When tetragonal CdZnGe₂As₄ [I4̄] ([001] axis strained uniaxially by +1.6%) is calculated with HSE06, the theoretical E_g^dir is 0.712 eV, the strain energy per atom is 1.240 meV/atom and the σ_uniaxial (tensile > 0) is 1.040 GPa.
We ran HSE06 on trigonal ScCsTe₂O₈ [P3̄m1] (in the unit cell of ScCsSe₂O₈) and found that its theoretical E_g^dir is 4.864 eV.
We ran LAK on trigonal CsKGe₂As₂ [P3m1] and found that its theoretical E_g^dir is 0.506 eV.
When Nb2O5 [P-1] is calculated with GW (G₀W₀@HSE06), the theoretical E_g^dir is 4.948 eV. In experiments on Nb2O5 (orthorhombic, Pbam), the band gap is 3.5 eV.